BiTeSe3 (space group P21/m), at 1 GPa by r²SCAN → longest distance from Se to its first shell of neighbours 3.294 Å, change in volume -4.034 %
indium(I) selenide (In2Se) (space group Pnnm) by r²SCAN → longest distance from Se to its first shell of neighbours 3.191 Å
Mo3S2Se4 (space group Cm), +1.5% isotropic strain within the (001) plane by r²SCAN+D3(BJ) → longest distance from Se to its first shell of neighbours 2.535 Å, strain normal to the (001) plane -0.466 %
C18H22Al2O4Se2 (space group P-1), at 4 GPa by HSE06+D3 → longest distance from Se to its first shell of neighbours 1.896 Å, change in volume -19.40 %
Pt3Se (space group Cmcm) by r²SCAN → longest distance from Se to its first shell of neighbours 3.121 Å
Hf5ZrSe8 (space group P1), [001] axis strained uniaxially by -0.5% by r²SCAN → longest distance from Se to its first shell of neighbours 2.926 Å, mean transverse strain 0.176 %
titanium triselenide (TiSe3) (space group Cmcm), -2.4% isotropic strain within the (010) plane by r²SCAN+D3(BJ) → longest distance from Se to its first shell of neighbours 2.853 Å, strain normal to the (010) plane 0.851 %
Hf2TiSe6 (space group C2/m), [010] axis strained uniaxially by -1% by HSE06+D3 → longest distance from Se to its first shell of neighbours 2.671 Å, mean transverse strain 0.133 %
PbSn2Se3 (space group Immm), +0.75% isotropic strain within the (001) plane by r²SCAN → longest distance from Se to its first shell of neighbours 3.083 Å, strain normal to the (001) plane -0.545 %
Cd3HgSe4 (space group Pm), -2.4% isotropic strain within the (100) plane by r²SCAN → longest distance from Se to its first shell of neighbours 2.660 Å, strain normal to the (100) plane 2.180 %
Pb6S5Se (space group C2/m), [100] axis strained uniaxially by +1.6% by HSE → longest distance from Se to its first shell of neighbours 3.071 Å, mean transverse strain -0.474 %
Sc4PSeS2 (space group P2/m), -1% isotropic strain within the (100) plane by r²SCAN → longest distance from Se to its first shell of neighbours 2.730 Å, strain normal to the (100) plane 0.886 %
Pb2Sn6Se7S (space group Cm), -2% isotropic strain within the (010) plane by r²SCAN+rVV10 → longest distance from Se to its first shell of neighbours 3.143 Å, strain normal to the (010) plane 1.391 %
MgIn2Se2Te2 (space group C2), -1.2% isotropic strain within the (001) plane by HSE → longest distance from Se to its first shell of neighbours 2.615 Å, strain normal to the (001) plane 0.826 %
Y4GeBiSe2 (space group Imma), at 0.5 GPa by r²SCAN → longest distance from Se to its first shell of neighbours 3.068 Å, change in volume -0.728 %